DFT results

Within PBE+D3(BJ), In$_4$TeSe$_2$S (P3m1, trigonal) is found to have a calculated lowest direct bandgap of 0.275 eV.

zinc tin nitride (ZnSnN$_2$) (P$\bar{6}$m2, hexagonal) was studied in PBE+D3(BJ), where its ΔH$_f$ equals 0.72 eV atom⁻¹.

zinc indium selenide (ZnIn$_2$Se$_4$) (Fd$\bar{3}$m, cubic) was studied in r²SCAN, where its E − E(Aem2) equals 32.8 meV/atom.

Hg$_4$As (R$\bar{3}$m, rhombohedral) was studied in GGA-PBE, where its calculated E$_{gap}$ equals 0.00 eV.

L10 TiGa (P4/mmm) (+1.2% uniaxial strain along [001]) was studied in GGA-PBEsol, where its atomic volume equals 15.2 Å³ per atom.

Within rev-vdW-DF2, InScN2 (P3m1) (-1% uniaxial strain along [1-100]) is found to have an atomic volume of 15.2 Å³ per atom.

LiICl$_2$ (R$\bar{3}$m, rhombohedral) (under 4.5 GPa pressure) was studied in PBE+D3(BJ), where its lattice constant a equals 5.950 Å, its unit-cell edge length c equals 9.547 Å, its calculated density equals 3.484 g/cm3, its average nearest-neighbor distance equals 2.326 Å, its shortest center-to-vertex distance in the Li coordination polyhedron equals 2.264 Å and its maximum first-shell bond length around lithium equals 2.264 Å.

NdRh₃C (Pm3̄m) was studied in revPBE, where its atomic volume equals 15.3 Å³ per atom.

Within GGA-PBEsol, SrAl$_2$HfO$_6$ (R32, rhombohedral) (under 1.5 GPa pressure) is found to have an atomic volume of 10.1 Å³ per atom.

Within DFT-LDA, fluorite-type CoSi2 (Fm-3m) (-1.2% uniaxial strain along [111]) (remark: without LO-TO splitting) is found to have a highest phonon wavenumber at q = 0 (without LO–TO splitting) of 358 cm^-1.

rutile niobium(IV) oxide (P4$_2$/mnm, tetragonal) was studied in PET-OMat-S (machine-learned potential), where its elastic modulus C$_{44}$ equals 81.61 GPa, its Hill-averaged Poisson ratio equals 0.321, its longitudinal wave speed c$_L$ in a polycrystal equals 7.962 km s⁻¹, its polycrystalline transverse sound velocity equals 4.091 km s⁻¹ and its θ$_D$ from the mean sound velocity equals 591.2 K. When NbO2 (low-temperature phase (distorted rutile), I41/a) is measured, the Debye temperature is 596 K (from elastic constants). When NbO2 (tetragonal, I41/a) is measured, the Poisson's ratio is 0.319 (296 K, Hill average from single-crystal constants, ultrasonic pulse), the longitudinal speed of sound is 7.877 km/s (298 K, Hill average from single-crystal constants, ultrasonic pulse) and the transverse speed of sound is 4.069 km/s (298 K, Hill average from single-crystal constants, ultrasonic pulse).

zinc telluride (ZnTe) (F$\bar{4}$3m, cubic) (biaxially strained by -1% in the (001) plane) was studied in GGA-PBE, where its calculated density equals 5.482 g/cm3, its average nearest-neighbor distance equals 2.668 Å, its shortest center-to-vertex distance in the Zn coordination polyhedron equals 2.668 Å, its maximum first-shell bond length around zinc equals 2.668 Å and its ε$_{zz}$ (z normal to the (001) plane) equals 1.067 %. As measured, unstrained ZnTe (cubic, F-43m) has a density of 5.636 g/cm³ (single crystal, 298 K).

An atomically thin sheet of Bi$_2$Se$_2$Te (strained -2% along both in-plane axes) was studied in DFT-LDA, where its strain-induced change in total energy equals 6.536 meV/atom and its mean in-plane stress (σ$_{xx}$ + σ$_{yy}$)/2 (negative in compression) equals -1.768 N/m.

wurtzite AlAs (P63mc) was studied in GGA-PBEsol, where its arithmetic mean of the Voigt and Reuss shear moduli equals 38.13 GPa, its modulus of elasticity (Hill average) equals 97.26 GPa, its elastic modulus C$_{11}$ equals 128.4 GPa, its elastic modulus C$_{12}$ equals 50.43 GPa and its elastic modulus C$_{13}$ equals 36.29 GPa. When AlAs (F-43m) is measured, the shear modulus is 44 GPa and the Young's modulus is 116 GPa.

Within MACE-MPA-0 (machine-learned potential), Ru$_5$Pt$_3$Ni$_2$ (P2/m, monoclinic) is found to have an atomic volume of 13.9 Å³ per atom.

NaTiNb2O6 (P4/mmm) was studied in GGA-PBEsol, where its largest local magnetic moment (spin contribution) equals 1.991 μ_B.